{"formula": "β-cristobalite-type GeO2", "sg": "No. 122", "xc": "HSE06", "remark": "doubtful: two programs disagree under PBEsol", "mean nearest-neighbour distance [angstrom]": 1.737, "lattice parameter a [angstrom]": 5.119, "average nearest-neighbor distance around Ge (CN = 4) [angstrom]": 1.737}
{"formula": "rhombohedral KNbO3", "sg": "No. 160", "xc": "HSE06", "remark": "doubtful: two programs disagree under PBEsol", "mean nearest-neighbour distance [angstrom]": 2.053}
{"formula": "Li2Cd2Ag", "sg": "No. 83", "case": "1:1 superlattice", "xc": "r²SCAN", "remark": "doubtful", "mean nearest-neighbour distance [angstrom]": 2.845, "lattice parameter a [angstrom]": 6.846, "average nearest-neighbor distance around Li (CN = 12) [angstrom]": 2.928}
{"formula": "In2SeS", "sg": "No. 129", "case": "4:4 superlattice", "xc": "r²SCAN", "remark": "doubtful: the k-mesh, or the interpolation on it, may be too coarse", "mean nearest-neighbour distance [angstrom]": 2.775, "lattice parameter a [angstrom]": 4.133, "c-axis length [angstrom]": 22.44}
{"formula": "MgCd2Al", "sg": "No. 63", "xc": "PBEsol", "remark": "doubtful: differences from other cells or methods may come from unequal k-meshes, smearings or other settings", "mean nearest-neighbour distance [angstrom]": 2.925, "lattice parameter a [angstrom]": 3.071, "lattice parameter b [angstrom]": 11.46, "c-axis length [angstrom]": 9.098, "average nearest-neighbor distance around Al (CN = 11) [angstrom]": 2.972}
{"formula": "AgF2", "sg": "No. 71", "xc": "r2SCAN+D3(BJ)", "remark": "doubtful", "mean nearest-neighbour distance [angstrom]": 2.119, "lattice parameter b [angstrom]": 4.443, "c-axis length [angstrom]": 5.438}